Computed values

| crystal | symmetry | functional | result |
|---|---|---|---|
| Bi3Se3O | P63/m | SevenNet-0 (machine-learned potential) | V/N 28.6 Å^3/atom |
| SrIr2Zn | R-3m | r²SCAN+SOC | density of electronic states g(E) within roughly 0.4 eV on either side of the Fermi level 0.683 states/eV per atom |